Calculated properties

An O atom (neighbours Zn at 1.99 Å (which has 4 O), In at 2.07 Å (5 O), In at 2.24 Å (6 O); 2.63 Å from the defect) at interstitial H (charge -1; as H on metal; nearest metals In at 1.7 Å, In at 2.1 Å, Zn at 2.5 Å, In at 3.2 Å and In at 3.4 Å) in amorphous In-Ga-Zn oxide (In:Ga:Zn = 2:1:1) was studied in DFT-r2SCAN (remark: not checked against measurements; a learned potential made the glass; usually not the lowest form at this charge; includes a lasting rearrangement of the glass; without the cell's charged background, about 0.2 eV higher per unit of positive charge; with the core hole its sign may differ), where its O 1s binding energy shift in the initial-state approximation, relative to the O mean in the pristine film equals -0.71 eV and its initial-state ΔBE(O 1s) vs. the same atom without the defect equals -0.74 eV.
An F atom (bonded to Ga of the surface) of reacted HF (split into F (on Ga) and H (on N)) on bare GaN(10-10) (coverage 1.01 per nm²) was studied in r2SCAN+rVV10 (remark: other products may be lower), where its d(F–Ga_surf) equals 1.77 Å and its vertical position with respect to the top non-H surface atom prior to adsorption equals 1.8 Å.
An O atom (neighbours Zn at 1.95 Å (which has 3 O), Zn at 2.00 Å (4 O), Zn at 2.02 Å (3 O), Zn at 2.06 Å (4 O); 2.53 Å from the defect) at an O vacancy (charge +1; the missing O was bonded to 1 In and 3 Zn; nearest metals Zn at 1.3 Å, Zn at 1.7 Å, Zn at 2.3 Å, In at 2.6 Å and Zn at 3.3 Å) in amorphous InZnO_x (In/Zn = 1/5) was studied in LAK on r2SCAN geometries (remark: not checked against measurements; a learned potential made the glass; it may ionize in a larger cell; this form is never the stable one in HSE06), where its ¹⁷O isotropic hyperfine coupling constant equals -70.5 MHz, its ¹⁷O hyperfine coupling A_xx (smallest-magnitude principal value) equals -59.7 MHz, its ¹⁷O HFC tensor principal value of intermediate magnitude equals -59.8 MHz and its oxygen-17 principal hyperfine parameter A of largest magnitude equals -92.0 MHz.
Within r2SCAN+SOC + Boltzmann transport with a constant mean free path, CsCl-type InRh (Pm-3m) (r2SCAN-optimized geometry) (remark: not checked against measurements; the lattice has imaginary phonons at 295 K in one or more functionals) is found to have a relative resistivity change in a transverse magnetic field (orbital effect, averaged over three axes, B times mean free path of 100 T nm) of 0.74 %, a relative resistivity change in a transverse magnetic field (orbital effect, averaged over three axes, B times mean free path of 1000 T nm) of 28 %, an orbital Δρ_∥/ρ_0 averaged over three axes at Bℓ = 100 T·nm of 0.085 % and an orbital Δρ_∥/ρ_0 averaged over three axes at Bℓ = 1000 T·nm of 2.0 %.
Within HSE06-D3(BJ) on r2SCAN+rVV10 geometries, one O2 molecule on free-standing graphene with a six-atom hole (one ring) whose 6 rim atoms are replaced by O (in its physisorption well on the way in) is found to have a total m_spin of 2 Bohr magnetons.
Within rev-vdW-DF2, the band of the Si-Cl stretch of Cl bonded to Si (2 modes per cell) at the reacting site after the step SiH2Cl2(g) → SiH2Cl* + Cl* (at an adatom and the nearest rest atom (bare Si and bare Si)) on clean Si(111)-2×2 with adatoms (1.5 nm² supercell) (remark: not checked against measurements; the product may have lower forms) is found to have a per-cell infrared absorption intensity for light polarized normal to the surface of 70 km/mol.
An O atom (bonded to 1 In and 3 Zn at 1.88 to 2.19 Å) in amorphous In-Zn oxide (In:Zn = 1:3) (defect-free, quenched sample 4) was studied in r2SCAN with semicore states (remark: such values missed their lab check; a learned potential made the glass), where its C_Q(¹⁷O) equals 2.91 MHz.
Ta-substituted SrTiO3 perovskite (2 Ta replacing Ti, 1 Sr vacancy, 8-f.u. cell) (lowest-energy configuration found, zero stress, space group P2, pseudocubic axes with a ≤ b ≤ c) was studied in r2SCAN+rVV10 (remark: not checked against measurements; the cell is polar, so this may be a frozen ferroelectric's response; omits the quantum motion that keeps real SrTiO3 non-polar; includes local shifts around the defects), where its ionic polarization calculated from formal charges equals 11.0 μC/cm².
the reaction Ru(CH2C(CH)CH2)* → Ru* + CH2C(CH)CH2* on Ru(0001) was studied in rev-vdW-DF2 (remark: this method missed its lab check), where its E_a from the adsorbed reactant equals 0.71 eV.
rutile TiO2 with 1 Al for Ti and 1 interstitial H in 8 formula units (lowest arrangement found, (101) film clamped to the lattice of RuO2, space group P1) was studied in r2SCAN+rVV10 (remark: not checked against measurements; for one orientation of the dopants), where its mean bond distance around Al equals 1.909 Å, its shortest nearest-neighbour bond length at Al sites equals 1.891 Å, its effective coordination number (ECoN) of Al equals 6, its largest deviation of Al from its ideal lattice site equals 0.02 Å, its mean bond distance around Ti equals 1.941 Å and its shortest nearest-neighbour bond length at Ti sites equals 1.834 Å.
Within harmonic transition-state theory on RPBE//rev-vdW-DF2, splitting of chemisorbed CH3CCH into adsorbed CH2CCH and a hydrogen adatom on Al-terminated θ-CuAl2(001) is found to have a lg(k_fwd/s⁻¹) at 200 °C of 0.5, a lg(k_fwd/s⁻¹) at 300 °C of 2.6, a lg(k_fwd/s⁻¹) at 400 °C of 4.0, a base-10 logarithm of the per-site reverse rate constant in s⁻¹ at 300 °C and unit coverages of 5.1 and a log10 of the reaction probability per incident gas molecule at 300 °C of -1.1.
Mo(CO) adsorbed on Mo(110) precovered with 8.0 O per nm² (1.12 nm² cell) was studied in optB88-vdW//rev-vdW-DF2 (remark: the same calculation in rev-vdW-DF2 missed its lab check on clean surfaces; the layer rearranges into a higher form than its reference, and a lower one may exist), where its formation energy taking Mo(s), CH4(g), H2O(g) and H2(g) as the reference states equals 2.44 eV and its adsorption energy relative to that on the clean surface (positive = destabilized) equals 0.85 eV.
Within r2SCAN + harmonic transition-state theory, host O atom near the interface of a-SiO2 on a-InGaZnO4 (2.2 Å into the amorphous InGaZnO4 from interface 1, total charge +1, reaction: O-H → H on another O, sought towards the channel's middle) (remark: one path at one site in one model; the products have a lower arrangement; only H's modes are counted; no tunnelling; not checked against measurements) is found to have a KIE (k_H/k_D) of the reverse reaction at 125 °C of 3.9 and a KIE (k_H/k_D) of the reverse reaction at 400 °C of 2.4.
A surface O atom (bonded to H and 2 Al, and to Hf of the adsorbate; donating 2 H bonds to O; level with the adsorbate-free surface's top heavy atom; one of 3 alike) beside intact adsorbed Hf(OMe)4 on hydroxylated α-Al2O3(0001), with 15.3 bridging OH per nm² (coverage 0.73 per nm²) was studied in HSE06 ΔSCF on r2SCAN+rVV10 geometries (remark: its lab check passed, but had no case like this), where its BE(O 1s) relative to E_vac of the surface prior to adsorption (single-line experimental calibration) equals 535.73 eV and its ΔBE(O 1s) vs. the substrate peak equals 1.57 eV.
Within DFT-HSE06, As replacing Cd in hexagonal cadmium sulfide is found to have a charge-state transition level (0/+) referenced to the VBM of 1.93 eV and a charge-state transition level (0/+) under the CBM of 0.30 eV.
an intermediate complex in the ligand exchange WOF4 + AlH(CH3)2 → WH(O)F3 + Al(CH3)2F in the gas phase (singlet state, old and new bonds both present) was studied in ωB97X-V, where its W-F bond length (bond that breaks during the reaction) equals 2.23 Å, its MBO(W–F) for the bond broken during the reaction equals 0.27, its Al-H bond length (bond that breaks during the reaction) equals 1.93 Å, its MBO(Al–H) for the bond broken during the reaction equals 0.24, its tungsten–hydrogen distance for the bond that the reaction forms equals 1.81 Å and its W-H MBO (bond formed on reaction) equals 0.68.
Within r2SCAN+rVV10, O2 adsorbed on Ge(100)-(2×1), with one Cl on each dimer atom (coverage 0.78 per nm², intact) (remark: distant slab atoms move, so it may depend on the cell's size; at best metastable, as a reacted form is lower in r2SCAN+rVV10; a bond of the surface opens) is found to have a length of the shortest adsorbate-to-surface O-Ge bond of 1.78 Å and a largest Δr(O–O) upon adsorption of 0.333 Å.
Within LAK on r2SCAN geometries, 4H-SiC (P63mc) with a substitutional Ge concentration of 3.0×10²¹/cm³ (6.25% of C lattice sites) (neutral dopants periodically arranged on hexagonal sites (4 Si neighbors, symmetry 3m), undoped lattice constants from r2SCAN, SOC omitted) (remark: not checked against measurements; another form is close in energy, and other methods may prefer it; the conduction band edge is ill-defined) is found to have a doping-induced shift of the lowest level of the split conduction band edge of -0.610 eV, a Bloch spectral weight of the lowest-lying level of the split CB edge of 21 %, a shift of the second-lowest split CBM level upon doping of -0.182 eV, a spectral weight (split conduction band edge, 2nd-lowest level) of 9 %, a shift ΔE of the third-lowest CBM-derived level upon doping of 0.127 eV and a spectral weight of the third-lowest level into which the conduction band edge splits of 62 %.
self-trapped holes (peroxide, charge state +2) in amorphous In-Ga-O (In:Ga = 2:1) (on atoms within a few angstroms of one oxygen site at the valence band top, originally bonded to gallium at 1.88 Å and indium at 2.09 and 2.55 Å) was studied in DD-PBE0 (remark: a learned potential made the glass; not checked against measurements, and a related check on crystals missed; one site in one model), where its charge-state transition level (0/2+) under the CBM equals 1.48 eV and its charge-state transition level (0/2+) referenced to the VBM equals 1.62 eV.
Within r2SCAN ΔSCF on HSE06 geometries, an O atom (bonded to 4 Hf at 2.12 to 2.63 Å; 2.6 Å from the defect's centre; 2.6 Å into the monoclinic HfO2 from the interface) at an O vacancy (charge -1; spin moment 1 μB; 1.5 Å into the monoclinic HfO2 from the interface) in a stack of monoclinic HfO2(001) on amorphous SiO2 (remark: atoms' shifts narrowly missed their lab check; one small model of the interface; the mean of any spin-split line) is found to have a ΔE_B(O 1s) relative to the same atom in the defect-free system of -0.32 eV.
Within r2SCAN+rVV10, dicobalt hexacarbonyl tert-butylacetylene adsorbed on amorphous InGaZnO4 with 6.9 OH per nm² (non-dissociative adsorption, θ = 0.43 nm⁻²) (remark: one small patch, and a learned potential made the glass; the surface is metastable, as it has a lower form) is found to have a surface preparation energy (distortion to the adsorption geometry) of 0.04 eV, an adsorbate preparation energy of 0.04 eV, an interaction energy of the deformed adsorbate and surface of -1.10 eV and a nonlocal correlation contribution to the adsorption energy (dispersion) of -0.65 eV.
Within ωB97M-V/SMD//B3LYP-D4, the first transition state in the aqueous cleavage of the Si-O bond of Si(OH)2F-OH by HF with H3O⁺ (3 further explicit waters, etchant at 1 mol/L, its parts already together, associative path; at this point: Si-F forms and H transfer) is found to have a WBI(Si–O_leaving) of 0.77, a central Si atomic charge (IAO) of 1.98 e, an IAO charge on the leaving O of -0.90 e and a Wiberg bond index of the forming Si–F bond of 0.19.
the gas-phase reaction e + Mn(CO) → Mn⁺ + CO + 2e was studied in CCSD(T)//ωB97X-D3(BJ) (remark: not checked against measurements), where its thermochemical threshold at 0 K equals 7.41 eV.
Within ωB97M-V//ωB97X-D3(BJ), the unimolecular decomposition of the isolated, weakly bound CHF2CF2CHF2⁻ complex to CHF2CFCHF2⁻ and atomic F (parent molecule: 1,1,2,2,3,3-hexafluoropropane) (remark: not checked against measurements; the ion is at best metastable) is found to have a ΔE of dissociation at 0 K of 2.88 eV.
Within HSE06 on r2SCAN geometries, Ru_i in a-SiCN:H ([H] = 21 at.%) (charge q = +3, E_F − E_VBM = E_g/2, mean of the per-cell minimum-energy sites) (remark: not checked against measurements; the glass is a bond-switching model; the guest binds to a flaw of the glass in some cells; the glass settled further in some cells) is found to have an E_sol (ref. free Ru atom) of -0.57 eV.
(dimethylamino)trimethylsilane adsorbed on (0001)-oriented β-Si3N4 surface functionalized with chlorine at 6.0 atoms/nm² and NH at 6.0 groups/nm² (1.50 nm² surface unit cell) was studied in ωB97M-V//r2SCAN+rVV10 (remark: not checked against measurements), where its adsorption energy for molecular (undissociated) adsorption, negative if favorable equals -0.47 eV.
the gas-phase dissociative electron attachment e⁻ + BiPh2 → BiPh⁻ + Ph was studied in PBE0-D3(BJ)//ωB97X-D3(BJ) (remark: not checked against measurements), where its thermochemical threshold at 0 K equals 0.92 eV.
Within LAK with a full core hole on r2SCAN geometries, an O atom (neighbours Ga at 1.84 Å (which has 4 O), Ga at 1.88 Å (5 O), In at 2.38 Å (5 O)) in amorphous phase of In-Ga-Zn-O with 2:1:2 cation stoichiometry (pristine, quenched model 4, 1 eV broadening, energies calibrated against the measured ZnO peak) (remark: not checked against measurements; a learned potential made the glass) is found to have a maximum cross-section σ_max of the 1st of 2 O K-edge absorption peaks of 1.02 Mb and a maximum cross-section σ_max of O K-edge absorption peak 2 of 2 of 1.06 Mb.
Within DFT-HSE06, tetragonal P42/nmc Hf0.5Zr0.5O2 with Ga substituting 6.25% of the cation sites and F substituting 3.12% of the anion sites (cell and ions relaxed to zero stress, single Hf15Zr15Ga2O62F2 SQS cell) (remark: not checked against measurements; the tetragonal cell is distorted, and is tetragonal only on average; the cell is held, and may deform if free) is found to have a one third of the trace of the optical dielectric tensor of 4.46.
Within RPBE on rescaled rev-vdW-DF2 geometries, one chlorine atom incorporated at the ruthenium lattice site 4.2 Å below the ruthenium/silicon-terminated (110) surface of RuSi with the CsCl-type structure (remark: the same calculation in rev-vdW-DF2 missed its lab check on pure metals) is found to have a substitution energy of Cl for Ru (Cl referenced to gas-phase HCl minus ½ H2, Ru to solid Ru) of 6.68 eV.
Mn replacing Al in 2H-aluminum nitride (lowest-energy configuration for each charge state) was studied in DFT-HSE06 (remark: not checked against measurements), where its min eig(P_ij), elastic dipole tensor, q = -1, E_F − E_VBM = 0 (positive for expansion) equals 2.3 eV, its intermediate principal double-force moment of the defect (elastic dipole, positive = expansive), charge -1, Fermi level at the top of the valence band equals 12.0 eV and its maximum principal elastic dipole, charge -1, E_F − E_VBM = 0 (positive for expansion) equals 12.0 eV.
An O atom (bonded to 1 H at 1.00 Å, 1 Al at 2.04 Å and 2 In at 2.16 to 2.48 Å; bonded to the added H; 0.7 Å into the amorphous In3GaZn2O8 from the interface) at an O vacancy with added 2 H (charge +3; spin moment 1 μB; 1.9 Å into the amorphous In3GaZn2O8 from the interface) in a stack of all-amorphous Al2O3-on-In3GaZn2O8 stack was studied in r2SCAN ΔSCF on HSE06 geometries (remark: atoms' shifts narrowly missed their lab check; one small model of the interface; the mean of any spin-split line; includes a wider rearrangement of the stack; the passivant doesn't stay bonded at the defect), where its O 1s BE shift (reference: mean peak position inside the amorphous In3GaZn2O8, defect absent) equals 1.66 eV.